{"compound": "bixbyite indium oxide", "space_group": "Ia3̄, #206", "system": "vacant In site, charge +1, spin 1, on the In site with 6 O at a mean 2.19 Å, about C1 symmetry", "method": "HSE06", "remark": "a lower, rearranged state exists; the state is in doubt", "N↑ − N↓ summed over all In atoms [electrons]": -0.02, "N↑ − N↓ summed over all O atoms [electrons]": 2.02}